Computed values

single In atom on freestanding pristine monolayer GaS, at the transition state for passing through; r2SCAN+rVV10; atom-to-midplane distance of the sheet 0.00 angstrom; QTAIM charge of In 0.46 e; Hirshfeld spin moment of In 0.25 Bohr magnetons; total spin magnetic moment 1 Bohr magnetons; closest In–S distance 2.57 angstrom; closest In–Ga distance 2.65 angstrom
one Cr atom on free-standing graphene with a single C vacancy, at 6% biaxial tension, where it lands; r2SCAN+rVV10 (remark: this method missed its lab check); atom-to-midplane distance of the sheet 0.85 angstrom